At the r²SCAN on HSE06 geometries level, the (V_{Si}–Zn_{Si}) defect complex in Si (charge -1, spin 1/2, about Cs symmetry, nucleus: Si with 4 Si at 2.35 to 2.36 Å, 3.98 Å from the atom with the most spin, mean of 2 alike) (remark: the isotropic part lacks core polarization) shows an isotropic ²⁹Si hyperfine coupling a of -13.8 MHz and an axial ²⁹Si hyperfine coupling b (A∥ = a + 2b) of -2.88 MHz.
At the binary-encounter-Bethe (BEB) theory on Hartree-Fock orbitals with an ωB97M-V threshold level, gaseous TiF(NH2) (name: amidofluorotitanium) (remark: not checked against measurements; Hartree-Fock's electronic state may differ from DFT's) shows a peak total electron-impact ionization cross section of 7.14 Å² and an electron energy at the peak of the ionization cross section of 87 eV.
At the optB88-vdW//r²SCAN+rVV10 level, an inhibitor layer of aniline (bound by aniline → C6H6N* + ½ H2) on bare WC(0001), ending in W (0.88 nm² cell) (remark: r2SCAN+rVV10 missed its lab check on layers' densities and losses; another form of the layer is likelier) shows a saturation coverage (until sites run out or further molecules gain over 2.0 eV less than the first) of 3.4 molecules per nm².
According to transition-state theory on optB88-vdW//r²SCAN+rVV10, the reaction EtSH → SH* + C2H5* (EtSH = ethanethiol) on pristine Cu(111) (0.88 nm² supercell, gas pressure 10 Pa) (remark: r2SCAN+rVV10 missed its lab check on sticking probabilities; the product can fall back, so it assumes a further step that takes 1 s; with estimated vibrations) has a log10 of the net rate per site in s⁻¹, ignoring competing reactions (150 °C) of -5.9, a log10 of the net rate per site in s⁻¹, ignoring competing reactions (250 °C) of -7.2, a log10 of the net rate per site in s⁻¹, ignoring competing reactions (350 °C) of -8.1 and a log10 of the net rate per site in s⁻¹, ignoring competing reactions (450 °C) of -8.7.